rev-vdW-DF2 run on reaction MoCp2Cl* → MoCpCl* + (Cp)* on Mo(110) (remark: further bonds break past the saddle) finished: TS Mo···C distance (bond cleavage) = 3.06 Å, modulus of the imaginary harmonic frequency of the transition structure on a rigid slab = 51 cm^-1, net QTAIM charge on the adsorbate in the transition state = -1.52 e, zero-point energy contribution to the forward activation barrier = 0.10 eV